Calculated properties

formula & space group & case & functional & remark & result \\
\hline
4H-silicon carbide & - & Nb substitutional on Si, 4H, Si(k) site, q = +1, defect concentration 1×10²⁰ cm⁻³, free-carrier scattering neglected, directionally averaged & HSE06 (partly with r2SCAN force constants) + T-matrix and Boltzmann transport & the same calculation in r2SCAN missed its lab check on dopants that give free carriers; the defect's scattering is probably a little low; from a small supercell, whose images affect the defect strongly & lattice thermal conductivity at 300 K (free paths limited by boundaries to 20 nm) 25.7 W/(m K); lattice thermal conductivity at 300 K (free paths limited by boundaries to 100 nm) 53.7 W/(m K); lattice thermal conductivity at 300 K (free paths limited by boundaries to 1000 nm) 88.0 W/(m K) \\
AlSb (aluminum antimonide) & F$\bar{4}$3m & Ge substitutional on Sb, defects of charge -1, ignoring scattering from mobile carriers & HSE06 (partly with r2SCAN force constants) + T-matrix and Boltzmann transport & the same calculation in r2SCAN missed its lab check on dopants that give free carriers; the defect's scattering is probably a little low & lattice thermal conductivity at 300 K (1e17 defects/cm³) 68.5 W/(m K); lattice thermal conductivity at 300 K (1e18 defects/cm³) 68.0 W/(m K); lattice thermal conductivity at 300 K (1e19 defects/cm³) 63.3 W/(m K); lattice thermal conductivity at 300 K (1e20 defects/cm³) 45.1 W/(m K); lattice thermal conductivity at 300 K (1e21 defects/cm³) 20.8 W/(m K) \\
diamond-cubic germanium & - & interstitial Na atom, defect charge +1, concentration 1e20 cm⁻³, carrier-phonon scattering not included & HSE06 (partly with r2SCAN force constants) + T-matrix and Boltzmann transport & the same calculation in r2SCAN missed its lab check on dopants that give free carriers & lattice thermal conductivity at 300 K (with only the defect's force-constant change, as if it had no mass) 52.6 W/(m K) \\
beta-Ga2O3 & C2/m & averaged over directions & r2SCAN + Boltzmann transport (3- and 4-phonon and isotope scattering) & not checked against measurements & lattice thermal conductivity at 300 K (free paths limited by boundaries to 20 nm) 6.16 W/(m K); lattice thermal conductivity at 300 K (free paths limited by boundaries to 100 nm) 10.2 W/(m K); lattice thermal conductivity at 300 K (free paths limited by boundaries to 1000 nm) 15.5 W/(m K) \\
diamond cubic silicon & - & N on a lattice site, 1×10²⁰ cm⁻³ neutral defects, each with 1 unpaired electron and nitrogen relaxed off-center & r2SCAN + T-matrix and Boltzmann transport & this method missed its lab check; leaves out scattering by the defect's spin or reorientation & lattice thermal conductivity at 300 K (with only the defect's mass change) 149 W/(m K); lattice thermal conductivity at 300 K (with only the defect's force-constant change) 87.2 W/(m K) \\
ZB gallium arsenide & - & O substitutional on As, defect charge -1, O in a relaxed off-site position, scattering by free carriers excluded & PBEsol (partly with r2SCAN force constants) + T-matrix and Boltzmann transport & the same calculation in r2SCAN missed its lab check on dopants that give free carriers; the defect's scattering is probably a little low; from a small supercell, whose images affect the defect strongly; rough, as an atom is too loosely held to be harmonic & lattice thermal conductivity at 300 K (1e17 defects/cm³) 35.7 W/(m K); lattice thermal conductivity at 300 K (1e18 defects/cm³) 34.1 W/(m K); lattice thermal conductivity at 300 K (1e19 defects/cm³) 27.2 W/(m K); lattice thermal conductivity at 300 K (1e20 defects/cm³) 11.5 W/(m K); lattice thermal conductivity at 300 K (1e21 defects/cm³) 2.34 W/(m K) \\
c-boron phosphide & - & Y substitutional on B, neutral, Y relaxed off-center & r2SCAN + T-matrix and Boltzmann transport & this method missed its lab check; may not be converged in the phonon mesh; rough, as it's largely extrapolated to long waves & lattice thermal conductivity at 300 K (1e21 defects/cm³) 32.3 W/(m K) \\
MgO (magnesium oxide) & Fm$\bar{3}$m & interstitial B atom, defect charge +3, concentration 1e20 cm⁻³, carrier-phonon scattering not included & PBEsol (partly with r2SCAN force constants) + T-matrix and Boltzmann transport & the same calculation in r2SCAN missed its lab check on dopants that give free carriers; the defect's scattering is probably a little low & lattice thermal conductivity at 300 K (with only the defect's force-constant change, as if it had no mass) 35.4 W/(m K) \\
zinc-blende InAs & F-43m & C on In's site, charge +1, no free-carrier scattering, 1e20 defects/cm³ & HSE06 (partly with r2SCAN force constants) + T-matrix and Boltzmann transport & the same calculation in r2SCAN missed its lab check on dopants that give free carriers; the defect's scattering is probably a little low; from a small supercell, whose images affect the defect strongly & lattice thermal conductivity at 300 K (with only the defect's force-constant change) 18.2 W/(m K) \\
diamond (carbon) & - & Ni on a lattice site, q = -1, 3 unpaired spins, without phonon-carrier scattering & r2SCAN + T-matrix and Boltzmann transport & this method missed its lab check on dopants that give free carriers; leaves out scattering by the defect's spin or reorientation & lattice thermal conductivity at 300 K (1e17 defects/cm³) 2320 W/(m K); lattice thermal conductivity at 300 K (1e18 defects/cm³) 2170 W/(m K); lattice thermal conductivity at 300 K (1e19 defects/cm³) 1560 W/(m K); lattice thermal conductivity at 300 K (1e20 defects/cm³) 607 W/(m K) \\
ZnInGaO$_{4}$ (indium gallium zinc oxide) & R3m & Ti substitutional on Ga, ordered structure, charge state +1, phonon-carrier scattering neglected, defect concentration 1×10²⁰ cm⁻³, directionally averaged & PBEsol (partly with r2SCAN force constants) + T-matrix and Boltzmann transport & the same calculation in r2SCAN missed its lab check on dopants that give free carriers; the defect's scattering is probably a little low; the real, disordered material conducts heat much less well & lattice thermal conductivity at 300 K (with only the defect's force-constant change) 22.6 W/(m K) \\
alpha-alumina & - & Hf substitutional on Al, defect charge +1, concentration 1e20 cm⁻³, carrier-phonon scattering not included & HSE06 (partly with r2SCAN force constants) + T-matrix and Boltzmann transport & the same calculation in r2SCAN missed its lab check on dopants that give free carriers; the defect's scattering is probably a little low; may not be converged in the phonon mesh & lattice thermal conductivity at 300 K (perpendicular to c) 25.1 W/(m K); lattice thermal conductivity at 300 K (along c) 25.9 W/(m K) \\
BN (boron nitride) & F$\bar{4}$3m & Sb substitutional on B, defect charge +2, concentration 1e20 cm⁻³, carrier-phonon scattering not included & PBEsol (partly with r2SCAN force constants) + T-matrix and Boltzmann transport & the same calculation in r2SCAN missed its lab check on dopants that give free carriers; the defect's scattering is probably a little low; from a small supercell, whose images affect the defect strongly & lattice thermal conductivity at 300 K (with only the defect's force-constant change) 460 W/(m K) \\
wurtzite aluminum nitride & - & Sn substitutional on Al, -1 charge state, excluding phonon scattering by free carriers, isotropic average & r2SCAN + T-matrix and Boltzmann transport & this method missed its lab check on dopants that give free carriers; the defect's scattering is probably a little low; rough, as it's largely extrapolated to long waves & lattice thermal conductivity at 300 K (1e21 defects/cm³) 24.4 W/(m K) \\
zinc blende indium phosphide & - & Fe substitutional on In, charge state -1, 4 unpaired electrons, free-carrier scattering neglected, defect concentration 1 × 10²⁰ cm⁻³ & r2SCAN + T-matrix and Boltzmann transport & this method missed its lab check on dopants that give free carriers; leaves out scattering by the defect's spin or reorientation & lattice thermal conductivity at 300 K (with only the defect's mass change) 41.6 W/(m K) \\
w-indium nitride & - & Mg substitutional on In, charge state -1, free-carrier scattering neglected, defect concentration 1 × 10²⁰ cm⁻³, directionally averaged & r2SCAN + T-matrix and Boltzmann transport & this method missed its lab check on dopants that give free carriers; the defect's scattering is probably a little low & lattice thermal conductivity at 300 K (free paths limited by boundaries to 20 nm) 9.97 W/(m K); lattice thermal conductivity at 300 K (free paths limited by boundaries to 100 nm) 22.0 W/(m K); lattice thermal conductivity at 300 K (free paths limited by boundaries to 1000 nm) 42.9 W/(m K) \\